DFT results

tetragonal tribarium silicate in No. 140
functional: AMSET (on r²SCAN's bands)
μe in the photodiode: 2.7 cm2/V·s
hole drift mobility in the photodiode: 2.7 cm2/V·s